Compound  System  Theory  Remark  NQCC C_Q for ¹⁷O [MHz]
amorphous InGaZnO4 with a low mass density of 4.75 g cm⁻³  O atom (bonded to 2 In, 1 Ga and 1 Zn; 3.90 Å from the defect) at interstitial H (charge -1; as H on metal; nearest metals In at 1.8 Å, Ga at 2.8 Å, In at 3.1 Å, In at 3.1 Å and Zn at 3.2 Å)  HSE06 on r2SCAN geometries  such values missed their lab check; a learned potential made the glass; usually not the lowest form at this charge  -2.46